Simulation summary

We ran r2SCAN+U on rhombohedral Co3AgTl2F12 (space group R-3m) and found that its N_V (300 K) is 8.7e+20 per cm³, its valence-band separation E_v1 − E_v2 within the VBM spin channel is 0.00 eV and its energy separation between the spin-up and spin-down valence-band maxima is 0.04 eV. We ran r2SCAN+U on cubic MoVF6 (space group Fm-3m) and found that its N_V (300 K) is 1.2e+21 per cm³, its valence-band separation E_v1 − E_v2 within the VBM spin channel is 0.00 eV and its energy separation between the spin-up and spin-down valence-band maxima is 0.29 eV. We ran r2SCAN+U on CaCo2(PO4)2 (space group C2/c) and found that its N_V (300 K) is 1.2e+20 per cm³, its valence-band separation E_v1 − E_v2 within the VBM spin channel is 0.00 eV and its energy separation between the spin-up and spin-down valence-band maxima is 0.17 eV. We ran r2SCAN+U on orthorhombic MnCuLiO4 (space group Imma) and found that its N_V (300 K) is 4.2e+19 per cm³, its valence-band separation E_v1 − E_v2 within the VBM spin channel is 0.21 eV and its energy separation between the spin-up and spin-down valence-band maxima is 0.68 eV.